monoclinic BaCe2Rb3S6 (C2/m) by r2SCAN+rVV10 => nearest-neighbour bond length d(Ce–S) 2.81 Å, nearest-neighbour bond length d(Ba–S) 3.10 Å, nearest-neighbour bond length d(Rb–S) 3.22 Å
rhombohedral Co2Fe3Ga3 (R3m) by r2SCAN => nearest-neighbour bond length d(Co–Ga) 2.45 Å, nearest-neighbour bond length d(Fe–Ga) 2.46 Å, nearest-neighbour spacing d(Fe–Fe) 2.51 Å
orthorhombic AsBa2InTe5 (Cmc2_1) by r2SCAN+rVV10 => nearest-neighbour bond length d(As–Te) 2.65 Å, nearest-neighbour bond length d(In–Te) 2.76 Å, nearest-neighbour bond length d(Ba–Te) 3.44 Å
monoclinic C6H8CuIN2 (P2_1/c) by r2SCAN+rVV10 => nearest-neighbour bond length d(H–C) 1.09 Å, nearest-neighbour bond length d(N–C) 1.34 Å, nearest-neighbour bond length d(N–Cu) 2.01 Å, nearest-neighbour bond length d(Cu–I) 2.60 Å
cubic Cs2GdI6Na (Fm-3m) by r2SCAN+rVV10 => nearest-neighbour bond length d(Gd–I) 3.02 Å, nearest-neighbour bond length d(Na–I) 3.06 Å, nearest-neighbour bond length d(Cs–I) 4.30 Å
tetragonal calcium zirconium trioxide (CaZrO3) (P4/mbm) by r2SCAN => nearest-neighbour bond length d(Zr–O) 2.06 Å, nearest-neighbour bond length d(Ca–O) 2.49 Å
rhombohedral Ac3O8PuRb3 (R-3m) by r2SCAN => nearest-neighbour bond length d(Pu–O) 2.27 Å, nearest-neighbour bond length d(Ac–O) 2.51 Å, nearest-neighbour bond length d(Rb–O) 3.02 Å
tetragonal Au2Cs4Te (I-42d) by r2SCAN => nearest-neighbour bond length d(Cs–Au) 3.72 Å, nearest-neighbour bond length d(Cs–Te) 3.73 Å
orthorhombic Ag2Hf3Mg2 (Cmmm) by r2SCAN => nearest-neighbour bond length d(Mg–Ag) 2.84 Å, nearest-neighbour bond length d(Hf–Ag) 2.96 Å, nearest-neighbour spacing d(Hf–Hf) 3.10 Å
orthorhombic Ce4PSe3 (Cmmm) by r2SCAN+rVV10 => nearest-neighbour bond length d(Ce–P) 2.91 Å, nearest-neighbour bond length d(Ce–Se) 3.00 Å
CoAgZn6 (P4/mmm) by r2SCAN => nearest-neighbour bond length d(Co–Zn) 2.64 Å, nearest-neighbour spacing d(Zn–Zn) 2.64 Å, nearest-neighbour bond length d(Ag–Zn) 2.65 Å
monoclinic AuK2Na3O4 (C2/m) by r2SCAN => nearest-neighbour bond length d(Au–O) 2.04 Å, nearest-neighbour bond length d(Na–O) 2.29 Å, nearest-neighbour bond length d(K–O) 2.62 Å